With transition-state theory on rev-vdW-DF2//r²SCAN+rVV10, we obtain for the reaction O-H* + Ru(C6H6)(chd) → O-Ru(C6H6)(chd·H)* (Ru(C6H6)(chd) = (benzene)(1,3-cyclohexadiene)ruthenium) on amorphous MoO3 with 4.1 OH per nm² (a model of molybdenum's native oxide) (1.46 nm² cell, gas at 10 Pa) (remark: this method missed its lab check on sticking probabilities; a lower path may exist; from a constrained structure, not a true saddle; its electronic state is in doubt; one patch of a glass that a learned potential made; with estimated vibrations) an Arrhenius activation energy referenced to the adsorbed state at 250 °C of 1.45 eV, a log10 k_fwd (k_fwd in s⁻¹, adsorbed reactant) at 250 °C of -1.4, a decadic logarithm of the reverse reaction rate constant, k in s⁻¹, at 250 °C of -1.1 and a log10 of the site-normalised forward rate (s⁻¹) at 250 °C, reverse step neglected of -3.3.
Calculations on Ca-Hf co-doped wurtzite AlN with 4.17% Ca and 4.17% Hf on the cation sites (unstressed, disorder represented by a single Al44Ca2Hf2N48 quasirandom cell) with HSE06 hybrid DFT yield a v_L along c at constant D of 9.86 km/s.